Simulation summary

Formula; Case; Method; Remark; Dissolution energy at the saddle point of the lowest-barrier hop, relative to bulk P [eV]
additional phosphorus atom in the amorphous Ru80P20 matrix; relaxed from the largest voids, mean over sites; RPBE on r2SCAN geometries; "not checked against measurements; a learned potential made the glass; some hops don't start from their lowest state; other atoms move most in some hops"; 0.13